Simulation summary

r2SCAN meta-GGA gives GeSi₅ [P3m1, #156] (uniaxial strain ∥ [11-20]: -2.4%) a cell length a of 3.848 Å, a c-axis lattice parameter of 19.17 Å, a volumetric mass density of 2.923 g/cc, a mean nearest-neighbour distance of 2.345 Å, a min. Si–1NN distance of 2.337 Å and a longest Si–X distance (X = first-shell neighbor) of 2.410 Å.

HSE06 hybrid DFT predicts that YB [Cmcm, #63] has a density of states within about 0.2 eV of the Fermi energy of 0.481 states/eV per atom and a mean carrier speed at the Fermi energy of 4.984 10⁵ m/s.

DFT (PBEsol) gives BaSe₂Mo₂O₁₁ [Cmc2₁, #36] (+1.5% equibiaxial strain in (010)) a strain energy E_s of 1.948 meV per atom and an average in-plane stress (tensile positive) of 1.487 GPa.

M05-2X gives InSbSSe₂ [P3m1, #156] (uniaxial strain ∥ [11-20]: +0.5%) a calculated bandgap energy of 2.81 eV.

HSE06 hybrid DFT gives Ag₂LaSbTe₃S [Pm, #6] (lattice fixed to that of Na₂LaSbTe₃S) a calculated smallest direct gap of 1.508 eV.

r2SCAN+D3(BJ) gives LiH₃N₃C₃Se₃Cl [R3m, #160] (at 4 gigapascals) a calculated bandgap energy of 0.93 eV.

MGGAC gives ordered Sn₀.₅Ge₀.₅O [Pc, #7] (+1% equibiaxial strain in (010)) a strong optical absorption onset E_onset at 10 μm⁻¹ of 3.389 eV, a R at 589 nm of 19.16 %, a n(589 nm) of 2.557, a k at 589 nm of 0.000, a n(193 nm) of 1.696 and a k at 193 nm of 1.218.

r2SCAN+SOC gives Mn₂Hf₂CSi₂ [I4/mmm, #139] (antiferromagnetic order between adjacent (001) planes) (remark: doubtful: it includes the strain energy of another functional's geometry) an E − E_FM (FM-initialized reference) of -6.90 meV per Mn atom.